DFT results

Within HSE06+D3, GaIn5Se3S3 (space group Cm) is found to have a lattice parameter a of 20.30 Å, a b-axis lattice constant of 3.891 Å, a lattice constant c of 8.698 Å, a theoretical density of 4.876 g/cm3, an average distance from each atom to its closest neighbor of 2.518 Å and an interaxial angle β in the conventional cell of 104.4 deg. Within r2SCAN meta-GGA, beryllium zinc telluride (BeZn3Te4) (space group P3m1) is found to have a lattice parameter a of 4.234 Å and a lattice constant c of 13.98 Å. Within DFT (PBEsol), Sr2GeAsSb (space group P-1) is found to have a lattice parameter a of 4.499 Å, a b-axis lattice constant of 7.246 Å and a lattice constant c of 9.771 Å. Al substituting for Sc in delafossite ScCuO2 (space group R-3m) (1 in 7) was studied in HSE06 hybrid DFT, where its lattice parameter a equals 3.172 Å, its lattice constant c equals 17.02 Å, its mean dopant–neighbour distance over the 6 closest atoms equals 1.949 Å and its relative change in volume per atom equals -3.313 %. Within r2SCAN meta-GGA, a mercury-on-sodium substitution in sodium actinium lead sulfide (NaAcPb2S4) (space group I4/mmm) (1 in every 4 substituted) is found to have a lattice parameter a of 5.981 Å, a lattice constant c of 12.08 Å, a mean dopant–neighbour distance over the 6 closest atoms of 3.085 Å and a relative change in volume per atom of 0.635 %. Within r2SCAN meta-GGA, a manganese-on-copper substitution in Ru-Cu-Al compound Ru3CuAl6 (space group C2) (1 in every 4 substituted) is found to have a lattice parameter a of 4.336 Å, a b-axis lattice constant of 14.35 Å, a lattice constant c of 4.335 Å, a mean dopant–neighbour distance over the 14 closest atoms of 2.751 Å and a relative change in volume per atom of -0.466 %. Within r2SCAN meta-GGA, a lanthanum-on-barium substitution in Ba-Pt-Bi compound BaPtBi (space group P-6m2) (1 in every 8 substituted) is found to have a lattice parameter a of 4.716 Å, a lattice constant c of 4.770 Å, a mean dopant–neighbour distance over the 12 closest atoms of 3.562 Å and a relative change in volume per atom of -1.799 %. Within r2SCAN meta-GGA, Ca substituting for La in LaCu2Zn4 (space group I4/mmm) (1 in 4) is found to have a lattice parameter a of 6.612 Å, a lattice constant c of 5.095 Å, a mean dopant–neighbour distance over the 12 closest atoms of 2.987 Å and a relative change in volume per atom of -1.398 %.